Al₆Ba₂CuPd [R3̄m] by r²SCAN => bare plasma frequency ωpl 3.17 eV, rms band velocity at the Fermi level 5.89 ×10⁵ m/s, figure of merit ρ0λ 30.7 ×10⁻¹⁶ Ω m², smallest intraband plasma frequency 3.07 eV, largest intraband plasma frequency 3.35 eV, resistivity–mean free path product along the best axis 29.7 ×10⁻¹⁶ Ω m²
TaMo2Cr [F-43m] by r²SCAN => bare plasma frequency ωpl 6.31 eV, rms band velocity at the Fermi level 6.25 ×10⁵ m/s, figure of merit ρ0λ 8.34 ×10⁻¹⁶ Ω m², current spin polarization -13 %
Bi₄GeY₅ [I4/m] by r²SCAN+rVV10 => bare plasma frequency ωpl 2.97 eV, rms band velocity at the Fermi level 6.31 ×10⁵ m/s, figure of merit ρ0λ 37.0 ×10⁻¹⁶ Ω m², smallest intraband plasma frequency 2.96 eV, largest intraband plasma frequency 2.99 eV, resistivity–mean free path product along the best axis 36.6 ×10⁻¹⁶ Ω m²
Zr5Ga2Si [I4/mcm] by r²SCAN => bare plasma frequency ωpl 2.38 eV, rms band velocity at the Fermi level 2.30 ×10⁵ m/s, figure of merit ρ0λ 24.0 ×10⁻¹⁶ Ω m², smallest intraband plasma frequency 2.37 eV, largest intraband plasma frequency 2.38 eV, resistivity–mean free path product along the best axis 23.5 ×10⁻¹⁶ Ω m²
CHf₃Pd [Cmcm] by r²SCAN => bare plasma frequency ωpl 2.64 eV, rms band velocity at the Fermi level 2.84 ×10⁵ m/s, figure of merit ρ0λ 22.5 ×10⁻¹⁶ Ω m², smallest intraband plasma frequency 1.76 eV, largest intraband plasma frequency 3.40 eV, resistivity–mean free path product along the best axis 14.2 ×10⁻¹⁶ Ω m²
AgIn₅Ti₆ [Cmmm] by r²SCAN => bare plasma frequency ωpl 2.73 eV, rms band velocity at the Fermi level 4.52 ×10⁵ m/s, figure of merit ρ0λ 30.7 ×10⁻¹⁶ Ω m², smallest intraband plasma frequency 1.65 eV, largest intraband plasma frequency 3.23 eV, resistivity–mean free path product along the best axis 21.9 ×10⁻¹⁶ Ω m²
CIrV₂ [R3̄m] by r²SCAN => bare plasma frequency ωpl 5.28 eV, rms band velocity at the Fermi level 3.95 ×10⁵ m/s, figure of merit ρ0λ 7.92 ×10⁻¹⁶ Ω m², smallest intraband plasma frequency 3.01 eV, largest intraband plasma frequency 6.10 eV, resistivity–mean free path product along the best axis 6.16 ×10⁻¹⁶ Ω m²
VCo2Ir [P4/mmm] by r²SCAN => bare plasma frequency ωpl 4.41 eV, rms band velocity at the Fermi level 3.80 ×10⁵ m/s, figure of merit ρ0λ 10.5 ×10⁻¹⁶ Ω m², smallest intraband plasma frequency 4.32 eV, largest intraband plasma frequency 4.59 eV, resistivity–mean free path product along the best axis 10.2 ×10⁻¹⁶ Ω m²
Ca3Sn [P63/mmc] by r²SCAN => bare plasma frequency ωpl 2.13 eV, rms band velocity at the Fermi level 4.43 ×10⁵ m/s, figure of merit ρ0λ 48.6 ×10⁻¹⁶ Ω m², smallest intraband plasma frequency 1.98 eV, largest intraband plasma frequency 2.40 eV, resistivity–mean free path product along the best axis 36.8 ×10⁻¹⁶ Ω m²
LaPdZn₃ [Cmcm] by r²SCAN => bare plasma frequency ωpl 3.56 eV, rms band velocity at the Fermi level 6.11 ×10⁵ m/s, figure of merit ρ0λ 25.4 ×10⁻¹⁶ Ω m², smallest intraband plasma frequency 2.77 eV, largest intraband plasma frequency 4.27 eV, resistivity–mean free path product along the best axis 18.6 ×10⁻¹⁶ Ω m²
Mg₄Ni₅Sb₄ [R3m] by r²SCAN => bare plasma frequency ωpl 4.36 eV, rms band velocity at the Fermi level 5.25 ×10⁵ m/s, figure of merit ρ0λ 14.3 ×10⁻¹⁶ Ω m², smallest intraband plasma frequency 3.29 eV, largest intraband plasma frequency 4.81 eV, resistivity–mean free path product along the best axis 11.9 ×10⁻¹⁶ Ω m²
La4AuC [C2/c] by r²SCAN => bare plasma frequency ωpl 2.05 eV, rms band velocity at the Fermi level 2.16 ×10⁵ m/s, figure of merit ρ0λ 27.2 ×10⁻¹⁶ Ω m², smallest intraband plasma frequency 1.90 eV, largest intraband plasma frequency 2.15 eV, resistivity–mean free path product along the best axis 25.0 ×10⁻¹⁶ Ω m²